First-principles data

We ran PBEsol + harmonic transition-state theory on rescaled r2SCAN geometries and vibrations on P migration by the interstitial mechanism in TiAl3 [I4/mmm] (on the way P takes a site of Al and pushes that atom out, in the slowest direction, within the (001) plane) (remark: not checked against measurements; most of the impurity would be trapped at vacancies, so a measured diffusivity would be lower) and found that its log10 of the diffusivity in m²/s (100 °C) is -23.6, its log10 of the diffusivity in m²/s (400 °C) is -15.7, its log10 of the diffusivity in m²/s (800 °C) is -12.0, its activation energy of diffusion (Arrhenius slope at 400 °C) is 1.33 eV and its log10 of the diffusion prefactor D0 in m²/s (400 °C) is -5.8. We ran r2SCAN on a pair made of a tungsten atom occupying a hafnium lattice site and a scandium atom occupying a hafnium lattice site in ordered Hf0.5Zr0.5O2 [Pc, no. 7] (atomically ordered alloy, global-minimum geometry for each charge state q) (remark: the supercell may bias an open shell's anisotropy; not checked against measurements) and found that its slope of the formation energy with tensile biaxial strain in the (001) plane (charge 0) is 69 meV/% and its slope of the formation energy with tensile strain under uniaxial stress along [100] (charge 0) is 21 meV/%. We ran rev-vdW-DF2 on the band of the in-plane vibration of H bonded to three Mo (mixed with the up-and-down vibration of H bonded to three Mo; the 2nd highest in wavenumber of 3 such; one mode per cell) at the reacting site before the step SiH2* → SiH* + H* (earlier: SiH4 dissociates at its bond to H, then the fragment gives H to the face) on clean (110) surface of molybdenum (1.1 nm² per periodic cell) (remark: not checked against measurements) and found that its infrared intensity (per cell, field normal to the surface) is 0.0 km/mol. We ran r2SCAN molecular dynamics on one impact of a neutral 50 eV Ar atom on bare Al(100) slab (normally incident on a substrate at 0 K, aimed 0.1 Å off the outermost aluminum atom, along a line 0.10 Å from top-layer aluminum and 1.90 Å from aluminum 2.1 Å beneath the top, when the projectile experiences its largest force) (remark: one trajectory, not a mean) and found that its force on the projectile is 82.4 eV/Å, its distance from the projectile to the nearest Al atom is 1.34 Å and its kinetic energy of the projectile is 20.02 eV. When an adsorbed Pt 2-mer on clean rutile-type TiO2(110) (lowest-energy flat-lying configuration) is calculated with r2SCAN+rVV10 (remark: depends on the slab's thickness), the shortest Pt-Pt distance within the cluster is 2.52 Å, the shortest distance to a surface O atom is 2.20 Å, the net Bader charge on the cluster is 0.16 e, the net Hirshfeld spin moment on the cluster is 1.6 μB and the adhesion energy against the free cluster frozen in this shape (positive if bound) is 3.59 eV. When a Ga atom (bonded to 4 O; to 5 O without the defect; 3.93 Å from the defect) at interstitial H (charge -1; as a hydroxyl; nearest metals In at 2.6 Å, In at 2.7 Å, In at 2.7 Å, In at 2.8 Å and In at 2.9 Å) in amorphous indium gallium zinc oxide with an atomic ratio of In:Ga:Zn = 2:3:1 is calculated with r2SCAN (remark: not checked against measurements; a learned potential made the glass; it may ionize in a larger cell; metals trap two of the electrons, and in HSE06 such forms are almost never as stable as charge +1; includes a lasting rearrangement of the glass; without the cell's charged background, about 0.2 eV higher per unit of positive charge; with the core hole its sign may differ), the initial-state Ga 1s binding-energy shift (relative to its element's mean in the defect-free film) is 0.01 eV and the initial-state Ga 1s binding-energy shift (relative to the same atom without the defect) is 0.05 eV. When the reaction Ir(EtCp)(cod)* → Ir(cod)* + (EtCp)* on Ir(211) precovered with 5.5 H per nm² (1.82 nm² cell, cod: 1,5-cyclooctadiene) is calculated with harmonic transition-state theory on r2SCAN+rVV10//rev-vdW-DF2 (remark: the same calculation in rev-vdW-DF2 missed its lab check on clean surfaces' barriers; an adsorbate's ring lies on the surface, and has nearly left its metal; the barrier may be far too high, as the path may not begin at the reactant's lowest pose; DFT didn't follow the whole path; may be too fast, as any rise to the separated fragments isn't counted), the log10 of the forward rate constant in s⁻¹ (200 °C) is -14.1, the log10 of the forward rate constant in s⁻¹ (300 °C) is -8.9 and the log10 of the forward rate constant in s⁻¹ (400 °C) is -5.3. We ran PBEsol on a single Mn adatom on Ti(0001) with both in-plane lattice constants reduced by 1.5% (remark: not checked against measurements; the adatom is metastable, as it's lower once it enters or rearranges the surface; a lower route may have been missed; the program warned about an electronic state; functionals disagree on its spin) and found that its hopping diffusion barrier in the easiest direction is 0.125 eV. We ran r2SCAN on a pair made of a silicon atom occupying an arsenic lattice site and a sulfur atom occupying an arsenic lattice site in zinc blende AsGa [F-43m, no. 216] (charge state 0) (remark: such values missed their lab check, which had only other elements; one k-point can split like atoms by about 0.3 eV) and found that its initial-state Ga 2p binding-energy shift from the perfect crystal (one atom 1.4 Å from the defect's centre) is 0.02 eV, its initial-state Ga 2p binding-energy shift from the perfect crystal (mean over 2 atoms 3.1 Å from the defect's centre) is -0.48 eV, its initial-state Ga 2p binding-energy shift from the perfect crystal (mean over 2 atoms 3.2 Å from the defect's centre) is 0.51 eV, its initial-state Ga 2p binding-energy shift from the perfect crystal (one atom 4.2 Å from the defect's centre) is -0.46 eV and its initial-state Ga 2p binding-energy shift from the perfect crystal (one atom 4.3 Å from the defect's centre) is 0.52 eV. We ran LAK on r2SCAN geometries on an O atom (neighbours Zn at 1.91 Å (which has 3 O), Ga at 2.00 Å (5 O), In at 2.20 Å (7 O), In at 2.55 Å (5 O); 2.71 Å from the defect) at an O vacancy with one H 2.5 Å away (charge -1; as H on metal; the missing O was bonded to 3 In; the metals nearest to the vacant site are In at 1.9 Å, In at 2.2 Å, In at 2.4 Å, In at 2.5 Å and Ga at 3.6 Å) in amorphous indium gallium zinc oxide with an atomic ratio of In:Ga:Zn = 5:1:6 (remark: such values missed their lab check; a learned potential made the glass; it may ionize in a larger cell; metals trap two of the electrons, and in HSE06 such forms are almost never as stable as charge +1; includes a lasting rearrangement of the glass) and found that its quadrupole coupling C_Q of ¹⁷O is -1.91 MHz and its field-gradient asymmetry η is 0.51. We ran PBEsol on HSE06 geometries on a lead atom occupying a hafnium lattice site in monoclinic HfO2 [P21/c, no. 14] (charge -1, spin 1/2, about C1 symmetry, nucleus: Hf with 7 O at 1.99 to 2.25 Å, 3.93 Å from the atom with the most spin) (remark: this charge is never the stable one) and found that its net spin on the atom (in its Voronoi cell) is 0.009 electrons. We ran r2SCAN+rVV10 on the etch step (*O)3Si(OSi(CH3)3) + HF(g) + H2O(g) → (*O)2SiF(OSi(CH3)3) + *OH + H2O(g) (HF breaking the Si-O back bond, with H2O as the proton's relay) on amorphous SiO2 with 2.1 OSiMe3 and 2.1 OH per nm² (at the Si that starts bonded to O at 1.59, O at 1.61, O at 1.65 and O at 1.65 Å, whose 1.61 Å bond breaks, 1.45 nm² cell) (remark: one patch of a glass that a learned potential made; one site of one small amorphous model) and found that its length of the new Si-F bond in the product is 1.57 Å and its length of the new O-H bond in the product is 0.96 Å.